DFT results

CdGa4As4S (space group I-4) / r2SCAN+rVV10 / magnetic moment: 0.00 μB per atom
Pr3O4Br (space group Cmcm) / r2SCAN+rVV10 (remark: 4f moments left out) / magnetic moment: 0.00 μB per atom
alpha-quartz SiO2 (space group P3221) / r2SCAN+rVV10 / magnetic moment: 0.00 μB per atom
rock-salt MnO (space group Fm-3m) / r2SCAN+U / magnetic moment: 0.00 μB per atom
CsK(ClO4)2 (space group R-3m, rhombohedral) / r²SCAN / magnetic moment: 0.00 μB per atom
Fe3P (space group Fm-3m, cubic) / r²SCAN / magnetic moment: 1.56 μB per atom; vs observed: Fe3P (I-4): saturation moment per atom = 1.35 μB
SiTeS (space group P21/c, monoclinic) / HSE / magnetic moment: 0.00 μB per atom
Hf2NbTe2 (space group I4/mmm) / r2SCAN+D4 / magnetic moment: 0.00 μB per atom